[MACE-MPA-0 (machine-learned potential)] orthorhombic Nb5W3 in Cmmm: volume = 17.3 Å³ per atom
[HSE06] tetragonal SrMg2SnSi in I4mm, (100) surface, film 6.9 angstroms in thickness: density of states within about 0.2 eV of the Fermi level = 0.410 states/eV per atom
[r²SCAN] rhombohedral Pd3PtSe8 in R-3: density of states within about 0.4 eV of the Fermi level = 0.535 states/eV per atom, shear modulus (Hill average) = 14.59 GPa, Young's modulus (Hill average) = 41.65 GPa, energy of mixing from PdSe2 and PtSe2 in the Pbca structure = 0.544 meV/atom, Poisson's ratio (Hill average) = 0.428, longitudinal speed of sound in a polycrystal = 3.835 km/s
[r²SCAN] GeAl2O4 in Ama2, neutral Ge vacancy, 42-atom cell, from the pure elements: formation energy = 4.59 eV
[PBEsol] cubic MgZnSc4Se8 in F-43m: mean electron effective mass = 0.25 electron masses
[PET-OMAD-S (machine-learned potential)] orthorhombic BaZn2Al5 in Immm: formation energy = -0.14 eV per atom
[PBEsol] hexagonal Hf3Rh2PdAl3 in P-62m, (10-10) surface, film 12.3 angstroms in thickness: density of states within about 0.2 eV of the Fermi level = 0.727 states/eV per atom
[r²SCAN] MgVF6 in R-3, neutral V-on-Mg antisite, 32-atom cell (remark: doubtful: the run may have ended in a false, metastable or unconverged electronic or spin state): density of states within about 0.4 eV of the Fermi level = 0.290 states/eV per atom
[optB88-vdW] cubic PtSbS in P213: density of states within about 0.4 eV of the Fermi level = 0.423 states/eV per atom
[HSE06] monoclinic NaScAs2O7 in C2, point defect Sn_As, dopant: Sn, 16.7%: theoretical widest gap near the Fermi level = 3.106 eV, theoretical gap between filled and empty levels = 2.193 eV, net spin moment of the cell = 1 μB, largest spin moment on one atom = 0.834 μB
[PBEsol] triclinic LiCuHPS4 in P1: mean electronic relative permittivity = 6.418, long-wavelength refractive index (mean over directions) = 2.533
[r2SCAN+SOC] hexagonal tungsten monocarbide, point defect Zr_W, 1 of 18 replaced: density of states within about 0.4 eV of the Fermi level = 0.238 states/eV per atom
[LDA] W3Ni2N in P4132 (remark: doubtful: it includes the strain energy of another functional's geometry): formation energy = -0.36 eV per atom
[PBEsol] orthorhombic Pd7PtSn in Fmm2: formation energy = -0.25 eV per atom
[HSE06] tetragonal GaAl4P2As3 in I-4m2, (100) surface, film 4.0 angstroms in thickness: surface energy = 0.67 J/m²
[PBEsol+DMFT] rhombohedral Hf3Zr2V3N8 in R3m: largest lasting moment of a d shell in the paramagnet = 1.916 μB, largest instantaneous moment of a d shell = 2.417 μB
[r2SCAN+rVV10] SrRuFeO6 in P312, Mn substituting for Fe, 1 in 6: substitution energy = -1.67 eV
[rVV10] triclinic ordered GaSe0.375S0.625 in P1, point defect As_Se (site 1 of 3), 1 of 6 replaced (remark: doubtful): substitution energy = 1.58 eV
[HSE06] MgCuAs in P3m1, (11-20) surface, 4.1 Å film (remark: doubtful: it includes the strain energy of another functional's geometry): surface energy = 0.72 J/m²
[vdW-DF-C09] cubic AuSnBi in F-43m, (110) surface, film 4.8 angstroms in thickness: theoretical band gap = 0.00 eV
[OFR2] hexagonal Mg2Sc3Pd3 in P63/mcm, neutral point defect Pd_Sc, vs. pure elements, 32 atoms/cell (remark: doubtful: it includes the strain energy of another functional's geometry): formation energy = 0.58 eV
[PBEsol] Ta2NbRu2Cu, (110) film, about 8 Å thick: work function = 4.48 eV
[r²SCAN] trigonal YGa3Al2 in P-3m1, neutral point defect V_Ga (14-fold site), supercell of 36 atoms: mean outward shift of the defect site's first shell of neighbours = -0.003 Å, largest shift of a host atom = 0.036 Å
[HSE06] cotunnite-type europous chloride: theoretical band gap = 3.27 eV
[r2SCAN+SOC] rhombohedral ordered Zr0.8Ti0.2C in R-3m, neutral point defect Ti_Zr (site 1 of 2), vs. pure elements, 30 atoms/cell (remark: doubtful: it includes the strain energy of another functional's geometry): formation energy = 0.48 eV
[PET-MAD-S 1.6 (machine-learned potential)] Ca5MgSe6 in P-62m (remark: doubtful: the cell and its end members may not have kept one structure): energy of mixing from MgSe and CaSe in the P63mc structure = 21.07 meV/atom
[PBEsol] rhombohedral MgPbF6 in R-3, (11-20) surface, film 10.6 angstroms in thickness: surface energy = 0.63 J/m²
[HSE06] tetragonal Cu4As in I4/m, (110) surface, film 8.2 angstroms in thickness: theoretical band gap = 0.00 eV
[GW (G₀W₀@r2SCAN)] monoclinic ordered Sb2S0.5Te2.5 in Cm, isolated sheet, layer count 1: theoretical smallest direct gap = 1.300 eV
[r²SCAN] hexagonal CaCo3B2 in P6/mmm: lattice constant a = 5.167 Å, lattice constant c = 2.740 Å
[LDA] PdNi4, (110) film, about 8 Å thick ({210} on the underlying cubic axes), with Pt for the outermost Ni: net magnetic moment = 0.55 μB per atom
[HSE12] Ti5In, (010)-oriented film, around 12 Å in thickness: theoretical band gap = 0.00 eV